Computed values

Q: What does r2SCAN give for InGaZnO4 (R3m) with Zr on 11.1% of the Zn sites (1.4×10²¹ cm⁻³) (crystal with Ga and Zn in separate layers, periodic array of neutral dopants, at the undoped r2SCAN lattice, no spin-orbit coupling) (remark: not checked against measurements)?
A: The ΔE_VBM (doped minus undoped, host cores aligned) is -0.202 eV, the unfolded spectral weight of the valence band maximum is 67 %, the VBM weight on Zr is 0.3 %, the EC(doped) − EC(undoped) with the host cores aligned is -0.053 eV, the spectral weight PKm(k) of the conduction band edge state is 98 % and the Zr character of the CBM is 0.7 %.

Task: estimate the r2SCAN result for a Zn atom (bonded to 4 O; 2.92 Å from the defect) at an O vacancy holding one H (charge +1; as H on metal; the missing O was bonded to 1 In, 1 Ga and 2 Zn; nearest metals Zn at 2.0 Å, Zn at 2.0 Å, Ga at 2.2 Å, In at 2.9 Å and Zn at 3.1 Å) in amorphous indium gallium zinc oxide with an atomic ratio of In:Ga:Zn = 2:1:2 (remark: such values missed their lab check; a learned potential made the glass; includes a lasting rearrangement of the glass).
Answer: zinc-67 quadrupolar coupling C_Q 10.8 MHz and EFG tensor asymmetry 0.08

Task: estimate the HSE06 ΔSCF on r2SCAN geometries result for a metal with a share of the trapped electrons at interstitial H (charge -1; with two electrons trapped on metals) in amorphous InGaZnO4 generated with a cooling rate of 270 K/ps (remark: not checked against measurements; a learned potential made the glass; without the cell's charged background, about 0.2 eV higher per unit of positive charge; most sites may ionize in a larger cell; some sites include a lasting rearrangement of the glass; most sites are probably less stable than at charge +1).
Answer: ΔEB(Zn 2p) relative to the Zn average in the defect-free film (mean of 7 sites where the atom is Zn) -0.29 eV, lowest Zn 2p binding energy shift among 7 Zn sites with respect to the Zn average in the defect-free film -0.68 eV and highest zinc 2p binding-energy shift among the 7 sites occupied by zinc, with that element's mean in the defect-free film taken as zero 0.36 eV

Task: estimate the harmonic transition-state theory on r2SCAN+rVV10//rev-vdW-DF2 result for the reaction Ir(MeCp)* + O* → Ir(cyclo[C(CH2)CHCHCHCH])* + OH* on Ir(211) (remark: the same calculation in rev-vdW-DF2 missed its lab check on barriers).
Answer: log10 k_fwd (s⁻¹ per site, unit coverages) at 200 °C 0.6, log10 k_fwd (s⁻¹ per site, unit coverages) at 300 °C 2.6, log10 k_fwd (s⁻¹ per site, unit coverages) at 400 °C 4.1 and log₁₀(k_−1/s⁻¹), reverse step, per site with θ = 1 for each reacting adsorbate, T = 300 °C -3.3